Simulation summary

otherwise H-covered Si(001)-2×1, with its top layer of Ge, band of the rock of BH2 bonded to two Ge (mixed with the twist of BH2 bonded to two Ge; one mode per cell) at the reacting site after the step B2H6(g) → BH3* + BH3(g) (at the two atoms of one dimer (bare Ge and bare Ge)), 2.4 nm² per periodic cell; DFT (PBEsol) (remark: the product may have lower forms); harmonic frequency 578 cm-1
α-cristobalite SiO2(101) with 4.9 single silanols per nm², band of the Si-O stretch of OH bonded to Si (mixed with the motion of the slab's own bonds; bend of OH bonded to Si; the higher in wavenumber of 2 such; one mode per cell) at the reacting site after the step O-H* + SiPh(OMe)3 → O-SiPh(OMe)2* + MeOH, 1.6 nm² cell; rev-vdW-DF2 (remark: such values missed their lab check in r2SCAN+rVV10; the product may have lower forms); harmonic frequency 983 cm-1